First-principles data

formula  case  method  remark  result
GaN(0001) with 1.0 × 10¹⁴ HCl/cm² adsorbed on an initial termination of 75% Ga–OH and 25% Ga–H2O  1.05 nm² surface cell  HSE06//r2SCAN+rVV10  the polar slab has an unscreened field; the starting surface has a lower form  highest occupied state of the slab's upper half relative to the vacuum level -7.54 eV; E_LUMO − E_vac for the upper half of the slab -3.30 eV
second transition state in the aqueous cleavage of the Si-Si bond of SiF-Si under the dimer of a nine-atom cage cut from Si(100) and capped with H (a cluster model of silicon) by water  3 further explicit waters, in pure water, direct path with no adduct; at this point: 2 H transfers  ωB97M-V/SMD//B3LYP-D4  -  intrinsic atomic orbital (IAO) charge on the Si center 1.16 e; leaving-silicon IAO charge -0.14 e
Al(CH3CH(CH2)CH3)Cp* → Al(CH3CH(CH2)CH3)* + Cp* on Al/Sc-terminated Al3Sc(111) (* = adsorbed)  -  harmonic transition-state theory on rev-vdW-DF2  this method missed its lab check on barriers  log10(kf/s⁻¹) at 200 °C 10.6; log10(kf/s⁻¹) at 300 °C 10.9; log10(kf/s⁻¹) at 400 °C 11.2; common logarithm of the rate constant of the back reaction in s⁻¹ per site, at 300 °C and unit coverages 3.0
splitting of surface-bound Ta(HBr)NBr2 into surface-bound TaNBr2 and HBr on the nitrogen-terminated (10-11) face of the epsilon phase of TaN  -  optB88-vdW//rev-vdW-DF2  this method puts whole depositions too far uphill  reaction energy relative to isolated adsorbed species, without coadsorbate interactions -0.72 eV